First-principles data

compound  symmetry  system  method  result  expt.
willemite-II Si3N4  I-43d  neutral Si vacancy, 28-atom cell  WC  calculated largest spacing between adjacent energy levels near the Fermi level 3.183 eV; calculated gap between the highest occupied and lowest unoccupied levels 0.000 eV  undoped Si3N4 (amorphous): band gap = 5.0 eV (stoichiometric)
In3Te4  R-3m  Mg_In (site 2 of 2), 1/12 substitution  rVV10  energy of substitution -0.7 eV  -
HfV2Ta6C6  Immm  -  DFT-r2SCAN  density ρ 12.64 g/cm³; mean nearest-neighbor separation 2.108 Å; cell parameter a 4.432 Å; b 9.162 Å; unit cell dimension c 9.305 Å; mean Hf–neighbor distance (4 nearest neighbors) 2.210 Å  -
Cs2KRbTe2Se4  Cm  -  DFT-HSE06  atomic volume 38 Å^3/atom  -